Computed values

crystal  space group  functional  density of states at the Fermi level [per eV per atom]
TaIrAl  I4mm  r²SCAN  0.56
YPt3Ga2  P6/mmm  r²SCAN  0.29
La11Co5In  C2/m  r²SCAN  0.74
YCu8Zn4  I4/mmm  r²SCAN  0.33
Gd3Os  Pnma  r²SCAN  0.68
La8Ir4In  C2/m  r²SCAN  0.80
NbRh2Pt6  C2/m  r²SCAN  1.06
Ti6CoP2  P-62m  r²SCAN  0.61
CrCo5Ga4  P4/mmm  r²SCAN  0.38
Sc2Ag4In  R-3m  r²SCAN  0.45
La2Mo2Si2C  C2/m  r²SCAN  0.22
TiNi2Si3  I4/mmm  r²SCAN  0.40
BaSrAu4  Immm  r²SCAN  0.28
La2Pt3AgAl4  P-4m2  r²SCAN  0.68
ZrCo6Ge6  P6/mmm  r²SCAN  0.52
YIr2Ge2  I4/mmm  r²SCAN  0.34
Heusler ScPd2Sn  Fm-3m  r²SCAN  0.42
Heusler Ru2MnSi  Fm-3m  r²SCAN  0.49
AuInSb  P3m1  r2SCAN+rVV10  0.50
BaAl2  C2/m  r²SCAN  0.48
NbIr6Al5  Immm  r²SCAN  0.24
Ba2ZnGeN  P21/m  r2SCAN+rVV10  0.37
CoV3S8  P63mc  r²SCAN  0.42
BaMg2PtGa  P4/mmm  r²SCAN  0.27